According to PBEsol ΔSCF on r2SCAN+rVV10 geometries, a Ti atom (in Cl3Ti; bonded to 3 Cl, and to N and Ti of the surface) of the adsorbed product of the step TiCl4 → TiCl3* + Cl* on clean (100) surface of TiN (surface coverage 0.86 nm⁻²) (remark: not checked against measurements; not fully relaxed in its magnetic state; the product may have lower forms; less sure for a transition metal in a compound) has a XPS chemical shift of Ti 2p3/2 vs. Ti bonded to 4 Cl in TiCl$_{4}$(g) (adsorbate-free surface work function added) of -7.40 eV.